- Th2O3Te (P4/nmm, tetragonal): r2SCAN+rVV10 total magnetic moment per atom 0.0 μB/atom
- In2SbAs (P212121, orthorhombic): r2SCAN+rVV10 E_f -0.2 eV per atom